DFT results

compound, space group, method, result
Ba2ThO4, Pbam, DFT-r2SCAN, density 7.01 g/cm³; energy above competing phases -20 meV/atom; cohesive energy 6.45 eV/atom
MgFeGe₂O₆, C2/c, r2SCAN+U, largest atomic moment 3.46 μB; magnetisation 0.00 T; lead of parallel spins over the best other order -2 meV per magnetic atom